Simulation summary

Zr4RhGe [I422], Nb substituting for Zr, 1 in 16 by r2SCAN => D(E) averaged from about 0.4 eV below to about 0.4 eV above EF 0.931 states/eV per atom